Calculated properties

At the GGA-PBEsol level, LaPdGaAl2 [Imm2] shows an E$_{form}$ of -0.71 eV/atom.
At the GGA-PBEsol level, Bi$_{2}$Sn$_{4}$P [No. 166] shows an E$_{form}$ of 0.02 eV/atom.
At the r2SCAN+rVV10 level, Pd$_{4}$SrSi$_{4}$ [No. 87] (remark: doubtful: it includes the strain energy of another functional's geometry) shows an E$_{form}$ of -0.65 eV/atom.
According to r²SCAN, K$_{2}$NaCdF$_{6}$ [I4/m, tetragonal] has an E$_{form}$ of -2.53 eV/atom.
At the SevenNet-0 (machine-learned potential) level, Cu$_{2}$YMg$_{4}$ [No. 166] (remark: doubtful: it relaxed to a cell whose proportions differ from the given one's by over 8%) shows an E$_{form}$ of -0.10 eV/atom.
At the r2SCAN+D3(BJ) level, a free-standing 2D crystal of GaBNP [No. 12] (layer count 1) shows an E$_{form}$ of -0.31 eV/atom.
At the HSE06 level, Sc$_{2}$Si$_{3}$ [No. 43] (remark: doubtful: it includes the strain energy of another functional's geometry) shows an E$_{form}$ of -0.63 eV/atom.
According to PET-OMat-S (machine-learned potential), Sb5Se5S2 [C2/m] has an E$_{form}$ of -0.19 eV/atom.
At the r²SCAN level, RbP$_{2}$H$_{3}$O$_{6}$ [No. 2] shows an E$_{form}$ of -1.84 eV/atom.
At the PBEsol+D3 level, Al$_{4}$S$_{4}$TeSe [No. 8] (remark: doubtful: it includes the strain energy of another functional's geometry) shows an E$_{form}$ of -0.92 eV/atom.
According to GGA-PBEsol, AlFrGe [No. 129] has an E$_{form}$ of -0.17 eV/atom.
According to r2SCAN+D3(BJ), a free-standing 2D crystal of NbS$_{2}$ [No. 160] (layer count 1) has an E$_{form}$ of -1.16 eV/atom.